DFT results

Task: estimate the PW91 result for t-hafnium oxide (remark: doubtful: it includes the strain energy of another functional's geometry).
Answer: ΔE relative to P21/c 48.73 meV/atom